Crystal; Symmetry; System; Method; Remark; q_min (lowest stable charge state) [e]
cubic ordered AlSb₀.₁₂₅As₀.₈₇₅; F4̄3m, no. 216; hydrogen replacing arsenic (H_As), ordered alloy, 24g site, 4 Al neighbours at a mean 2.47 Å; r²SCAN with HSE06 band edges; a charge may not be stable; -1
α-germanium telluride; R3m, no. 160; oxygen replacing tellurium (O_Te); hybrid DFT (HSE06); "a charge may not be stable; this method missed its lab check"; -4
tetragonal barium titanate; P4mm, no. 99; palladium replacing titanium (Pd_Ti); r²SCAN with HSE06 band edges; "the perfect host is probably unstable at 0 K; a further charge may be stable; a charge may not be stable; a lower state may be missing"; -3
ferroelectric orthorhombic hafnium oxide; -; zirconium replacing hafnium (Zr_Hf); hybrid DFT (HSE06); "the carriers may be the host's own; a charge may not be stable; a further charge may be stable"; -4
monoclinic Al₇BN₈; Cm, no. 8; niobium replacing boron (Nb_B), chemically ordered alloy; hybrid DFT (HSE06); "the carriers may be the host's own; a charge may not be stable"; -1
cristobalite-like GeSe2; I-42d; interstitial Ag; DD-RSH-CAM; "a lower state may be missing; a charge may not be stable; a further charge may be stable; this method missed its lab check"; -2
1T-HfS2; P-3m1; Pd on Hf's site; r²SCAN+rVV10 with HSE06 band edges; "a further charge may be stable; a charge may not be stable; a lower state may be missing"; -2
Pb2ZrTiO6; R3m; Ru on Zr's site; hybrid DFT (HSE06); -; -2
stibnite antimony trisulfide; Pnma, no. 62; tantalum replacing antimony (Ta_Sb), 4c site, 5-fold coordinated by sulfur, average site–S distance 2.70 Å; hybrid DFT (HSE06); "a lower state may be missing; a charge may not be stable"; -2
α-germanium selenide; -; cadmium replacing germanium (Cd_Ge); DD-RSH-CAM; a charge may not be stable; -2
rhombohedral molybdenum disulfide; -; platinum replacing molybdenum (Pt_Mo); DD-RSH-CAM; a charge may not be stable; -2
Si2CN4; Aea2; vanadium (V, which isn't a vacancy) on C's site; hybrid DFT (HSE06); "a charge may not be stable; the carriers may be the host's own; this method missed its lab check"; -4
cubic ordered Mg₀.₂₅Zn₀.₇₅Se; P4̄3m, no. 215; iridium replacing magnesium (Ir_Mg), chemically ordered alloy; hybrid DFT (HSE06); -; -1
LiNbO3-type lithium tantalate; -; palladium replacing tantalum (Pd_Ta); DD-RSH-CAM; a further charge may be stable; -5
Aurivillius-phase SrBi2Ta2O9; Cmc21; Ir on Bi's site; hybrid DFT (HSE06); a further charge may be stable; -2
ordered Hf₀.₅Zr₀.₅O₂; Cmmm, no. 65; cerium replacing zirconium (Ce_Zr); DD-RSH-CAM; "a further charge may be stable; not checked against measurements"; -1